a shorted capacitor of tetragonal (P4mm) PbTiO3 (001) between RuO2-ended SrRuO3(001) electrodes (17 cation planes thick, ending in PbO, cubic perovskite SrRuO3 strained to fit the film, abrupt single-domain model, with La in place of all the outermost cations at its top interface, polarized away from the top interface) was studied in HSE06 band edges on the r²SCAN+rVV10 line-up (remark: this method missed its lab check; sensitive to spin; carriers spilled into the film in r2SCAN+rVV10, so barriers and fields reflect a pinned band edge, not the interface), where its electron barrier (interface that the polarization points away from) equals 1.26 eV, its electron barrier (interface that the polarization points toward) equals 0.40 eV, its hole barrier (interface that the polarization points away from) equals 1.65 eV and its hole barrier (interface that the polarization points toward) equals 2.51 eV.

a shorted capacitor of polar (Pca21) Hf0.5Zr0.5O2 (001) between Ti-ended TiN(111) electrodes (8 cation planes thick, ordered alloy, rock-salt TiN strained to fit the film, abrupt single-domain model, polarization counted from cubic fluorite, with 1/2 N added for each outermost cation at its top interface, polarized away from the top interface) was studied in PBEsol with a finer k-mesh on r²SCAN+rVV10 geometries (remark: the same calculation in HSE06 missed its lab check; the film became distorted at an interface), where its electron barrier (interface that the polarization points toward) equals 0.29 eV.

Within TASK on r²SCAN+rVV10 geometries, the Zr/o-ZrO₂/Zr stack in short circuit ((001)-oriented Pca2_1 film, (0001)-oriented metal) (monodomain layer 8 cation planes thick, abrupt junctions, hcp Zr strained to be commensurate with it, P taken as the difference from cubic fluorite) (remark: the same calculation in HSE06 missed its lab check; the electrode is strained by up to 6.2%; an electrode reconstructed) is found to have an electron barrier (interface that the polarization points away from) of 0.91 eV and an electron barrier (interface that the polarization points toward) of 0.71 eV.

Within RPBE on r²SCAN+rVV10 geometries, the Ru/o-Hf₀.₅Zr₀.₅O₂/Ru stack in short circuit ((111)-oriented Pca2_1 film, (0001)-oriented metal) (6 cation planes thick, ordered alloy, hcp Ru strained to fit the film, abrupt single-domain model, polarization counted from cubic fluorite, with Ge in place of all the outermost cations at its top interface, polarized toward the top interface) (remark: the same calculation in HSE06 missed its lab check; the film became distorted at an interface) is found to have an electron barrier (interface that the polarization points away from) of 1.63 eV, an electron barrier (interface that the polarization points toward) of 2.07 eV, a hole barrier (interface that the polarization points away from) of 2.49 eV and a hole barrier (interface that the polarization points toward) of 2.05 eV.

a short-circuited metal-insulator-metal stack (metal: Mo(110), insulator: wurtzite Al₀.₆₇Sc₀.₃₃N(0001)) (8 cation planes thick, ordered alloy with zigzag chains of the rarer cation, bcc Mo strained to fit the film, abrupt single-domain model, with Ta in place of the metal of the electrode's first plane at its top interface, polarized away from the top interface) was studied in LDA on r²SCAN+rVV10 geometries (remark: the same calculation in HSE06 missed its lab check), where its electron barrier (interface that the polarization points away from) equals 0.53 eV, its electron barrier (interface that the polarization points toward) equals 1.16 eV, its hole barrier (interface that the polarization points away from) equals 2.31 eV and its hole barrier (interface that the polarization points toward) equals 1.68 eV.

a metal-ferroelectric-metal stack of (001)-oriented P4mm PbZr₀.₅Ti₀.₅O₃ and V(001) electrodes at zero bias (16 cation planes thick, ending in (Zr,Ti)O2 below and PbO above, ordered alloy, bcc V strained to fit the film, single domain, polarized away from the top interface) was studied in RPBE on r²SCAN+rVV10 geometries (remark: the same calculation in HSE06 missed its lab check; the electrode is strained by up to 5.3%; an interface reacted; carriers spilled into the film in r2SCAN+rVV10, so barriers and fields reflect a pinned band edge, not the interface), where its electron barrier (interface that the polarization points away from) equals 1.05 eV, its electron barrier (interface that the polarization points toward) equals -0.32 eV, its hole barrier (interface that the polarization points away from) equals 1.46 eV and its hole barrier (interface that the polarization points toward) equals 2.83 eV.

(001)-oriented polar orthorhombic Hf₀.₅Zr₀.₅O₂ (space group Pca2_1) between short-circuited oxygen-terminated IrO₂(100) electrodes (8 cation planes thick, ordered alloy, rutile IrO2 strained to fit the film, abrupt single-domain model, polarization counted from cubic fluorite, with 1 O added for each outermost cation at its top interface, polarized away from the top interface) was studied in PBEsol with a finer k-mesh on r²SCAN+rVV10 geometries (remark: the same calculation in HSE06 missed its lab check; the film became distorted at an interface), where its electron barrier (interface that the polarization points away from) equals 3.34 eV, its electron barrier (interface that the polarization points toward) equals 1.46 eV, its hole barrier (interface that the polarization points away from) equals 0.72 eV and its hole barrier (interface that the polarization points toward) equals 2.59 eV.

Within PBEsol on r²SCAN+rVV10 geometries, the Mo/o-ZrO₂/Mo stack in short circuit ((001)-oriented Pca2_1 film, (110)-oriented metal) (8 cation planes thick, bcc Mo strained to fit the film, abrupt single-domain model, polarization counted from cubic fluorite, with 1 O added for each outermost cation at its top interface, polarized away from the top interface) (remark: the same calculation in HSE06 missed its lab check) is found to have an electron barrier (interface that the polarization points away from) of 1.38 eV, an electron barrier (interface that the polarization points toward) of 1.16 eV, a hole barrier (interface that the polarization points away from) of 2.46 eV and a hole barrier (interface that the polarization points toward) of 2.69 eV.

(001)-oriented polar orthorhombic ZrO₂ (space group Pca2_1) between short-circuited titanium-terminated TiN(111) electrodes (single-domain slab with 10 cation planes, rock-salt-structured TiN strained to match it, abrupt contacts, P = 0 for cubic fluorite) was studied in r²SCAN+rVV10 (remark: the same calculation in HSE06 missed its lab check; a band edge is near the Fermi level in r2SCAN+rVV10, so carriers may spill into the film; electrons in the film probably pin an interface's barrier), where its electron barrier (interface that the polarization points away from) equals 0.90 eV, its electron barrier (interface that the polarization points toward) equals 0.21 eV, its hole barrier (interface that the polarization points away from) equals 3.53 eV and its hole barrier (interface that the polarization points toward) equals 4.22 eV.

Within LDA on r²SCAN+rVV10 geometries, a shorted capacitor of monoclinic (P21/c) ZrO2 (001) between RuAl(110) electrodes (8 cation planes thick, clamped to the polar phase's lattice, twofold axis a along the polar phase's long axis, CsCl-type RuAl strained to fit the film, abrupt single-domain model) (remark: the same calculation in HSE06 missed its lab check) is found to have an electron barrier (mean of both interfaces) of 0.84 eV and a hole barrier (mean of both interfaces) of 2.75 eV.

a short-circuited SrIrO₃(001)/wurtzite GaN(0001)/SrIrO₃(001) capacitor with IrO₂-terminated electrodes (N = 8 cation layers, cubic (Pm-3m) perovskite SrIrO₃ electrodes in-plane strained to the film, one domain) was studied in LDA on r²SCAN+rVV10 geometries (remark: the same calculation in HSE06 missed its lab check; an electrode reconstructed; an interface reacted; sensitive to spin; in GaN, electron barriers came out too high and hole barriers too low), where its electron barrier (interface that the polarization points away from) equals 1.01 eV, its electron barrier (interface that the polarization points toward) equals 0.83 eV, its hole barrier (interface that the polarization points away from) equals 0.96 eV and its hole barrier (interface that the polarization points toward) equals 1.14 eV.

Within TASK on r²SCAN+rVV10 geometries, a shorted capacitor of tetragonal (P42/nmc) HfO2 (100) between RuAl(110) electrodes (8 cation planes thick, clamped to the polar phase's lattice, pseudocubic indices, fourfold axis in the plane along the polar phase's long axis, CsCl-type RuAl strained to fit the film, abrupt single-domain model) (remark: the same calculation in HSE06 missed its lab check; the film's middle turned polar) is found to have an electron barrier (mean of both interfaces) of 1.95 eV and a hole barrier (mean of both interfaces) of 3.87 eV.

Within spin-polarized r²SCAN+rVV10 on geometries relaxed without spin, a shorted capacitor of polar (Pca21) Hf0.5Zr0.5O2 (001) on Ti-ended TiN(111) and under RuAl(110) (8 cation planes thick, ordered alloy, rock-salt TiN and CsCl-type RuAl strained to fit the film, abrupt single-domain model, polarization counted from cubic fluorite, polarized toward the top interface) (remark: the same calculation in HSE06 missed its lab check) is found to have an electron barrier (interface that the polarization points away from) of 1.02 eV, an electron barrier (interface that the polarization points toward) of 1.83 eV, a hole barrier (interface that the polarization points away from) of 3.62 eV and a hole barrier (interface that the polarization points toward) of 2.80 eV.

Within RPBE on r²SCAN+rVV10 geometries, a hexagonal wurtzite Al₀.₈₆Sc₀.₁₄N(0001) slab between the Ta-terminated (111) surfaces of two TaN electrodes shorted together (8 cation layers thick, ordered alloy with minority cations in zigzag chains, rock-salt TaN strained to match the film, abrupt interfaces, single domain) (remark: the same calculation in HSE06 missed its lab check; an electrode reconstructed) is found to have an electron barrier (interface that the polarization points away from) of 1.59 eV, an electron barrier (interface that the polarization points toward) of 1.77 eV, a hole barrier (interface that the polarization points away from) of 1.91 eV and a hole barrier (interface that the polarization points toward) of 1.73 eV.

the W/o-ZrO₂/W stack in short circuit ((001)-oriented Pca2_1 film, (110)-oriented metal) (8 cation planes thick, bcc W strained to fit the film, abrupt single-domain model, polarization counted from cubic fluorite, with 1/2 O added and 1/2 H added for each outermost cation at its top interface, polarized away from the top interface) was studied in PBEsol with a finer k-mesh on r²SCAN+rVV10 geometries (remark: the same calculation in HSE06 missed its lab check), where its electron barrier (interface that the polarization points away from) equals 1.17 eV, its electron barrier (interface that the polarization points toward) equals 1.63 eV, its hole barrier (interface that the polarization points away from) equals 2.67 eV and its hole barrier (interface that the polarization points toward) equals 2.21 eV.

t-PbZr₀.₅Ti₀.₅O₃(001) (space group P4mm) between TiN(001) electrodes in short circuit (16 cation planes thick, ending in (Zr,Ti)O2 below and PbO above, ordered alloy, rock-salt TiN strained to fit the film, abrupt single-domain model, polarized away from the top interface) was studied in PBEsol with a finer k-mesh on r²SCAN+rVV10 geometries (remark: the same calculation in HSE06 missed its lab check; the electrode is strained by up to 5.5%; sensitive to spin; carriers spilled into the film in r2SCAN+rVV10, so barriers and fields reflect a pinned band edge, not the interface; electrons in the film probably pin an interface's barrier), where its electron barrier (interface that the polarization points away from) equals 0.13 eV, its electron barrier (interface that the polarization points toward) equals -0.23 eV, its hole barrier (interface that the polarization points away from) equals 2.26 eV and its hole barrier (interface that the polarization points toward) equals 2.62 eV.

a short-circuited metal-insulator-metal stack (metal: Pt(111), insulator: wurtzite Al₀.₆₇Sc₀.₃₃N(0001)) (8 cation planes, ordered alloy with zigzag minority-cation chains, fcc Pt in-plane strained to the film, abrupt interfaces and one domain, all top-interface cations of the film replaced by Hf, polarization pointing into the film from the top interface) was studied in HSE06 band edges on the r²SCAN+rVV10 line-up (remark: this method missed its lab check), where its electron barrier (interface that the polarization points away from) equals 2.87 eV, its electron barrier (interface that the polarization points toward) equals 2.27 eV, its hole barrier (interface that the polarization points away from) equals 1.04 eV and its hole barrier (interface that the polarization points toward) equals 1.64 eV.

Within r²SCAN+rVV10, an MFM capacitor at 0 V (ferroelectric: Pca21 Hf₀.₅Zr₀.₅O₂ (001), both electrodes: Si-terminated CoSi₂ (001)) (8 cation planes thick, ordered alloy, fluorite-type CoSi2 strained to fit the film, abrupt single-domain model, polarization counted from cubic fluorite, with 1/2 O removed and 1/2 F added for each outermost cation at its top interface, polarized away from the top interface) (remark: the same calculation in HSE06 missed its lab check; the electrode is strained by up to 5.1%) is found to have an electron barrier (interface that the polarization points away from) of 1.19 eV, an electron barrier (interface that the polarization points toward) of 1.50 eV, a hole barrier (interface that the polarization points away from) of 3.41 eV and a hole barrier (interface that the polarization points toward) of 3.09 eV.

a polar o-phase (Pca21) Hf₀.₅Zr₀.₅O₂ (111) layer between two grounded Rh (111) contacts (6 cation planes thick, ordered alloy, fcc Rh strained to fit the film, abrupt single-domain model, polarization counted from cubic fluorite, with 1/2 O removed and 1/2 N added for each outermost cation at its top interface, polarized toward the top interface) was studied in LDA on r²SCAN+rVV10 geometries (remark: the same calculation in HSE06 missed its lab check), where its electron barrier (interface that the polarization points away from) equals 1.69 eV, its electron barrier (interface that the polarization points toward) equals 1.45 eV, its hole barrier (interface that the polarization points away from) equals 2.29 eV and its hole barrier (interface that the polarization points toward) equals 2.53 eV.

a shorted metal/Al₀.₆₇Sc₀.₃₃N/metal structure ((0001)-oriented wurtzite film, Ru(0001) electrodes) (abrupt-interface single-domain model, film of 10 cation layers, zigzag-chain ordering of the minority cation, hcp Ru coherently strained to the film) was studied in r²SCAN+rVV10 (remark: the same calculation in HSE06 missed its lab check), where its electron barrier (interface that the polarization points away from) equals 1.43 eV, its electron barrier (interface that the polarization points toward) equals 1.75 eV, its hole barrier (interface that the polarization points away from) equals 1.90 eV and its hole barrier (interface that the polarization points toward) equals 1.57 eV.

the MoSi₂(110)/w-Al₀.₈₆Sc₀.₁₄N(0001)/MoSi₂(110) heterostructure under short-circuit boundary conditions (8 cation planes thick, ordered alloy with zigzag chains of the rarer cation, tetragonal MoSi2 strained to fit the film, abrupt single-domain model) was studied in spin-polarized r²SCAN+rVV10 on geometries relaxed without spin (remark: the same calculation in HSE06 missed its lab check; the electrode is strained by up to 7.5%; an electrode reconstructed), where its electron barrier (interface that the polarization points away from) equals 1.79 eV, its electron barrier (interface that the polarization points toward) equals 2.00 eV, its hole barrier (interface that the polarization points away from) equals 2.20 eV and its hole barrier (interface that the polarization points toward) equals 2.00 eV.

Within HSE06 band edges on the r²SCAN+rVV10 line-up, the Mo/o-Hf₀.₅Zr₀.₅O₂/Mo stack in short circuit ((001)-oriented Pca2_1 film, (110)-oriented metal) (8 cation planes thick, ordered alloy, bcc Mo strained to fit the film, abrupt single-domain model, polarization counted from cubic fluorite, with V in place of all the outermost cations and 1/2 O added for each outermost cation at its top interface, polarized toward the top interface) (remark: this method missed its lab check; sensitive to spin) is found to have an electron barrier (interface that the polarization points away from) of 2.10 eV, an electron barrier (interface that the polarization points toward) of 2.73 eV, a hole barrier (interface that the polarization points away from) of 3.68 eV and a hole barrier (interface that the polarization points toward) of 3.05 eV.

Within PBEsol with a finer k-mesh on r²SCAN+rVV10 geometries, a shorted capacitor of wurtzite Al0.75Y0.25N (0001) between Zr-ended ZrB2(0001) electrodes (8 cation planes thick, ordered alloy with zigzag chains of the rarer cation, AlB2-type ZrB2 strained to fit the film, abrupt single-domain model) (remark: the same calculation in HSE06 missed its lab check; the electrode is strained by up to 5.6%; carriers spilled into the film in r2SCAN+rVV10, so barriers and fields reflect a pinned band edge, not the interface) is found to have an electron barrier (interface that the polarization points away from) of -0.70 eV, an electron barrier (interface that the polarization points toward) of 1.19 eV, a hole barrier (interface that the polarization points away from) of 3.41 eV and a hole barrier (interface that the polarization points toward) of 1.52 eV.

Within RPBE on r²SCAN+rVV10 geometries, a shorted capacitor with a tetragonal BaTiO₃ (001) ferroelectric layer (P4mm) on SrRuO₃(001) with SrO termination and under Al(001) (film 17 cation planes thick, TiO₂-terminated, cubic perovskite SrRuO₃ and fcc Al both strained to fit the film, abrupt interfaces and a single domain, polarized downward, reached by spontaneous polarization reversal from up) (remark: the same calculation in HSE06 missed its lab check; an electrode reconstructed; carriers spilled into the film in r2SCAN+rVV10, so barriers and fields reflect a pinned band edge, not the interface) is found to have an electron barrier (interface that the polarization points away from) of -0.31 eV, an electron barrier (interface that the polarization points toward) of 0.06 eV, a hole barrier (interface that the polarization points away from) of 2.22 eV and a hole barrier (interface that the polarization points toward) of 1.86 eV.